Simulation summary

shorted PbZr₀.₅Ti₀.₅O₃-based FeCAP (P4mm phase, (001) orientation) with Ag(001) electrodes, 16 cation planes thick, ending in (Zr,Ti)O2 below and PbO above, ordered alloy, fcc Ag strained to fit the film, single domain, polarized away from the top interface
functional: r2SCAN+rVV10
remark: not checked against measurements
mean out-of-plane polar cation–anion off-centring in the bulk material: 0.42 Å